Crystal  Symmetry  Method  Result  experiment
NiAs-type titanium arsenide  -  GGA-PBEsol  density ρ 5.97 g cm⁻³; decomposition energy ΔEd (compound minus competing phases) 24 meV/atom; total DOS at the Fermi energy 0.84 per eV per atom  -
trigonal GeLiSbTe3  P3m1  r2SCAN+rVV10  density ρ 5.85 g cm⁻³; decomposition energy ΔEd (compound minus competing phases) 34 meV/atom; energy of cohesion 3.00 eV per atom  -
rhombohedral AlCo4Ge3  R3  GGA-PBEsol  density ρ 8.43 g cm⁻³; decomposition energy ΔEd (compound minus competing phases) 17 meV/atom; total DOS at the Fermi energy 0.72 per eV per atom  -
hexagonal ditantalum nitride  P-31m  r2SCAN+rVV10  density ρ 15.77 g cm⁻³; decomposition energy ΔEd (compound minus competing phases) -115 meV/atom; energy of cohesion 8.25 eV per atom; total DOS at the Fermi energy 0.29 per eV per atom  Ta2N (P63/mmc): cohesive energy 7.98 eV per atom (atomization enthalpy at 298 K, thermochemical cycle); Ta2N (hexagonal): density 15.81 g/cm³
rhombohedral Al2Mg2Ni7Pr  R-3m  r2SCAN meta-GGA  density ρ 6.40 g cm⁻³; decomposition energy ΔEd (compound minus competing phases) 77 meV/atom; total DOS at the Fermi energy 0.68 per eV per atom  -
Y4PtTe  Pnma  r2SCAN meta-GGA  density ρ 6.98 g cm⁻³; decomposition energy ΔEd (compound minus competing phases) 43 meV/atom; energy of cohesion 5.08 eV per atom; total DOS at the Fermi energy 0.80 per eV per atom  -
cubic CsH3Sr  Pm-3m  r2SCAN meta-GGA  density ρ 3.22 g cm⁻³; decomposition energy ΔEd (compound minus competing phases) 23 meV/atom; energy of cohesion 2.38 eV per atom  -
LiNi4Sb12  Im-3  r2SCAN+rVV10  density ρ 7.28 g cm⁻³; decomposition energy ΔEd (compound minus competing phases) 51 meV/atom; energy of cohesion 3.35 eV per atom; total DOS at the Fermi energy 0.55 per eV per atom  -
triclinic MgO5Si2  P-1  r2SCAN+rVV10  density ρ 3.66 g cm⁻³; decomposition energy ΔEd (compound minus competing phases) 85 meV/atom; energy of cohesion 6.22 eV per atom  -
monoclinic AuBaO2  C2/m  r2SCAN meta-GGA  density ρ 8.42 g cm⁻³; decomposition energy ΔEd (compound minus competing phases) 54 meV/atom; energy of cohesion 4.42 eV per atom  -
hexagonal AuGaMg  P-62m  r2SCAN+rVV10  density ρ 9.23 g cm⁻³; decomposition energy ΔEd (compound minus competing phases) -35 meV/atom; energy of cohesion 3.32 eV per atom; total DOS at the Fermi energy 0.26 per eV per atom  -
triclinic iron tungstate  P-1  r2SCAN+U  density ρ 7.45 g cm⁻³; decomposition energy ΔEd (compound minus competing phases) -79 meV/atom  FeWO4 (ferberite, P2/c): density 7.5 g/cm³ (natural mineral)
orthorhombic Pd2Te2Y5  Cmce  r2SCAN meta-GGA  density ρ 6.35 g cm⁻³; decomposition energy ΔEd (compound minus competing phases) 20 meV/atom; energy of cohesion 4.80 eV per atom; total DOS at the Fermi energy 0.82 per eV per atom  -
pyrochlore Mn2O7Y2  -  r2SCAN+U  density ρ 5.45 g cm⁻³; decomposition energy ΔEd (compound minus competing phases) -53 meV/atom  -
cubic FeMg6O8  Fm-3m  r2SCAN+U  density ρ 3.76 g cm⁻³  -
monoclinic O9Ta3Y  P21  r2SCAN meta-GGA  density ρ 8.00 g cm⁻³; decomposition energy ΔEd (compound minus competing phases) 1 meV/atom; energy of cohesion 7.43 eV per atom  -